Computed values

Q: What does r2SCAN+rVV10 give for HfSbPS6 [P2_1/c, #14]?
A: The magnetic moment is 0.00 μB per atom.

Q: What does r²SCAN give for Sr3WP4 [R3m, #160]?
A: The magnetic moment is 0.00 μB per atom.

Task: estimate the r²SCAN result for Lu3Be2Si3 [Cmcm].
Answer: magnetic moment 0.11 μB per atom

Task: estimate the r²SCAN result for L10 FeNi.
Answer: magnetic moment 1.76 μB per atom
In the lab, Fe0.5Ni0.5 (alloy, Fm-3m) shows a saturation moment per atom of 1.56 μB (single crystal, 300 K, disordered, volume magnetization).

Task: estimate the r²SCAN result for V3Cr5Ag2 [P4mm, #99] (remark: the magnetic order is undecided).
Answer: magnetic moment 0.18 μB per atom

Q: What does r²SCAN give for Zn3In2N4 [I-4, #82]?
A: The magnetic moment is 0.00 μB per atom.

Q: What does r2SCAN+rVV10 give for PdSiSe3 [C2/m]?
A: The magnetic moment is 0.00 μB per atom.

Q: What does r2SCAN+U give for Zn2Ni2O5 [C2/m, #12]?
A: The magnetic moment is 0.00 μB per atom.

Q: What does r²SCAN give for C15 TiCr2?
A: The magnetic moment is 0.00 μB per atom.

Q: What does r2SCAN+U give for CaIrO3-type NaCoF3?
A: The magnetic moment is 0.00 μB per atom.

Q: What does r²SCAN give for Hf6N5 [P6_3/mcm, #193] (remark: the magnetic order is undecided)?
A: The magnetic moment is 0.04 μB per atom.

Task: estimate the r²SCAN result for LiCl [P6_3/mmc, #194].
Answer: magnetic moment 0.00 μB per atom